When AlCl3 on the (0001) face of hydroxylated hexagonal La2O3 with 10.0 OH/nm² (molecular adsorbate, areal density 0.83 nm⁻²) is calculated with r²SCAN+rVV10 (remark: partly dissociated, with a bond stretched by over 18%; one of several forms of this termination; the surface is metastable, as it has a lower form; a bond of the surface opens), the closest bonding distance of adsorbate Cl to surface La is 3.01 Å, the closest bonding distance of adsorbate Al to surface O is 1.83 Å, the d_min(H···Cl) for O-H···Cl hydrogen bonds donated by the surface is 2.43 Å and the largest change in Al–Cl bond distance upon adsorption is 0.386 Å.